With HSE, we obtain for monoclinic CrCuBaTeS$_2$ in P2$_1$/m (remark: doubtful: it includes the strain energy of another functional's geometry) an enthalpy of mixing ΔH$_{mix}$ from the P21/m end members BaCuCrTe$_3$ and BaCuCrS$_3$ of 40.36 meV atom⁻¹.